* surface-bound BH on the (0001) facet of ruthenium, surface cell area 1.02 nm²: rev-vdW-DF2 (remark: lies above a mixture of thinner and denser layers in rev-vdW-DF2) average formation energy per adsorbed species at 3.9 per square nanometre, relative to BH3 and H2 in the gas phase -1.94 eV, average formation energy per adsorbed species at 9.8 per square nanometre, relative to BH3 and H2 in the gas phase -1.93 eV
* SiH/TaSi2(10-12) adlayer system with Si termination, surface cell area 1.53 nm²: optB88-vdW//rev-vdW-DF2 (remark: not checked against measurements; the surface itself rearranges; at best metastable in rev-vdW-DF2) average formation energy per adsorbed species at 13.8 per square nanometre, relative to SiH4 and H2 in the gas phase -0.03 eV, average formation energy per adsorbed species at 14.4 per square nanometre, relative to SiH4 and H2 in the gas phase 0.04 eV
* layer of H adatoms on the Si-terminated (10-11) surface of hexagonal MoSi2, surface cell area 1.07 nm²: rev-vdW-DF2 (remark: not checked against measurements) mean reaction energy per adsorbate for forming the adlayer from H2(g), at 0.9 nm⁻² -0.45 eV, mean reaction energy per adsorbate for forming the adlayer from H2(g), at 3.7 nm⁻² -0.39 eV, mean reaction energy per adsorbate for forming the adlayer from H2(g), at 5.6 nm⁻² -0.34 eV, mean reaction energy per adsorbate for forming the adlayer from H2(g), at 11.2 nm⁻² -0.27 eV, mean reaction energy per adsorbate for forming the adlayer from H2(g), at 13.1 nm⁻² -0.24 eV, mean reaction energy per adsorbate for forming the adlayer from H2(g), at 15.0 nm⁻² -0.23 eV
* surface-bound CHC on the (111) facet of rhodium, surface cell area 1.01 nm²: optB88-vdW//rev-vdW-DF2 (remark: the surface itself rearranges) average formation energy per adsorbed species at 4.0 per square nanometre, relative to CH4 and H2 in the gas phase 2.62 eV, average formation energy per adsorbed species at 5.0 per square nanometre, relative to CH4 and H2 in the gas phase 2.72 eV, average formation energy per adsorbed species at 6.0 per square nanometre, relative to CH4 and H2 in the gas phase 2.80 eV, average formation energy per adsorbed species at 7.0 per square nanometre, relative to CH4 and H2 in the gas phase 2.90 eV, average formation energy per adsorbed species at 7.9 per square nanometre, relative to CH4 and H2 in the gas phase 3.10 eV, average formation energy per adsorbed species at 8.9 per square nanometre, relative to CH4 and H2 in the gas phase 3.27 eV
* an adlayer of TiCp on Al-terminated γ-TiAl(110), 1.37 nm² cell: RPBE//rev-vdW-DF2 (remark: not checked against measurements) average formation energy per adsorbate at a coverage of 0.7 nm⁻², relative to bulk Ti and gas-phase CH4 and H2 4.85 eV, average formation energy per adsorbate at a coverage of 2.2 nm⁻², relative to bulk Ti and gas-phase CH4 and H2 4.98 eV, average formation energy per adsorbate at a coverage of 2.9 nm⁻², relative to bulk Ti and gas-phase CH4 and H2 5.05 eV, average formation energy per adsorbate at a coverage of 3.7 nm⁻², relative to bulk Ti and gas-phase CH4 and H2 5.64 eV, average formation energy per adsorbate at a coverage of 4.4 nm⁻², relative to bulk Ti and gas-phase CH4 and H2 6.09 eV
* N(CH3)2/CoSi2(111) adlayer system with Si termination, surface cell area 1.12 nm²: r2SCAN+rVV10//rev-vdW-DF2 (remark: not checked against measurements; the surface itself rearranges; a forced packing, past saturation) mean formation energy per adsorbate at 8.1 per nm², referenced to CH4(g), NH3(g) and H2(g) 3.20 eV
* surface-bound CHC on the Si-terminated (112) plane of tetragonal-phase WSi2, surface cell area 1.24 nm²: rev-vdW-DF2 (remark: not checked against measurements; the surface itself rearranges) average formation energy per adsorbed species at 11.3 per square nanometre, relative to CH4 and H2 in the gas phase 3.43 eV, average formation energy per adsorbed species at 12.9 per square nanometre, relative to CH4 and H2 in the gas phase 3.59 eV
* OH/Al3Ta(110) adlayer system with Al termination, surface cell area 1.4 nm²: RPBE//rev-vdW-DF2 (remark: not checked against measurements; the surface itself rearranges; at best metastable in rev-vdW-DF2) average formation energy per adsorbed species at 20.1 per square nanometre, relative to H2O and H2 in the gas phase -0.59 eV
* adlayer of ScCp on Al/Sc-terminated Al3Sc(111), surface cell area 2.03 nm²: rev-vdW-DF2 (remark: not checked against measurements) average formation energy per adsorbate at a coverage of 0.5 nm⁻², relative to bulk Sc and gas-phase CH4 and H2 3.56 eV, average formation energy per adsorbate at a coverage of 1.0 nm⁻², relative to bulk Sc and gas-phase CH4 and H2 3.53 eV, average formation energy per adsorbate at a coverage of 1.5 nm⁻², relative to bulk Sc and gas-phase CH4 and H2 3.53 eV, average formation energy per adsorbate at a coverage of 2.0 nm⁻², relative to bulk Sc and gas-phase CH4 and H2 3.54 eV, average formation energy per adsorbate at a coverage of 2.5 nm⁻², relative to bulk Sc and gas-phase CH4 and H2 3.55 eV, average formation energy per adsorbate at a coverage of 3.0 nm⁻², relative to bulk Sc and gas-phase CH4 and H2 3.57 eV
* surface-bound CHC layer on (010)-oriented ScSi with scandium–silicon termination (unit cell with c < a < b), surface cell area 1.16 nm²: rev-vdW-DF2 (remark: not checked against measurements) average formation energy per adsorbed species at 6.9 per square nanometre, relative to CH4 and H2 in the gas phase 3.41 eV
* an adlayer of atomic N on Al/Ir-terminated IrAl(110), 1.02 nm² cell: RPBE//rev-vdW-DF2 (remark: not checked against measurements; the surface itself rearranges) mean reaction energy per adsorbate for forming the adlayer from N2(g), at 5.9 nm⁻² 0.69 eV, mean reaction energy per adsorbate for forming the adlayer from N2(g), at 11.7 nm⁻² 0.83 eV
* an adlayer of iPr-amd on Al/Co-terminated CoAl(110), 1.6 nm² cell, iPr-amd: N,N'-diisopropylacetamidinate: rev-vdW-DF2 (remark: not checked against measurements; a forced packing, past saturation) mean formation energy per adsorbate at 2.5 per nm², referenced to CH4(g), NH3(g) and H2(g) 6.46 eV